ordered Cd<sub>0.4</sub>Zn<sub>0.6</sub>S<sub>0.8</sub>Se<sub>0.2</sub> [R3m] by r²SCAN0 → theoretical band-gap energy 3.36 eV
MoAs [P4/nmm] by LDA → ρλ figure of merit for basal-plane transport 8.656 10⁻¹⁶ Ω m², c-axis resistivity scaling figure of merit (ρ<sub>0λ</sub>) 11.29 10⁻¹⁶ Ω m²
CoV<sub>3</sub>Ta<sub>2</sub> [R-3m] by PET-OMat-S (machine-learned potential) → heat of formation -0.20 eV/atom
Ni<sub>2</sub>CoGe<sub>3</sub> [P4/mmm] by HSE06 → density of states N(E) averaged over approximately E<sub>F</sub> ± 0.2 eV 0.297 states/eV per atom, spin polarisation in the vicinity of the Fermi level 9.47 %, max. atomic spin moment m<sub>s</sub> 1.345 Bohr magnetons
MnCu4In [F-43m], +2% uniaxial strain along [110] by PBEsol → magnetic moment 0.67 μB/atom
GaPt<sub>2</sub>V [Fm-3m] by LDA → heat of formation -0.37 eV/atom
Bi<sub>3</sub>Y<sub>3</sub>La<sub>3</sub>Te<sub>2</sub>Se [Cm] by r2SCAN → shortest bond length from Te to its first coordination sphere 3.136 Å, longest center-to-vertex distance in the Te coordination polyhedron 3.265 Å
AlLaF<sub>6</sub> [Fm-3m] by PBEsol → heat of formation -3.82 eV/atom